DFT results

According to HSE06, Mg2HgTe3 (Cc) has a calculated lowest direct bandgap of 2.07 eV.
According to r²SCAN, CaCO3 (R3m) has a magnetic moment per atom of 0.00 μB per atom.
At the r2SCAN+rVV10 level, CdPtO2(OH)2 (C2/c) shows an enthalpy of formation of -1.00 eV atom⁻¹.
According to r²SCAN, NpZrN2 (R-3m) has a magnetic moment per atom of 0.00 μB per atom.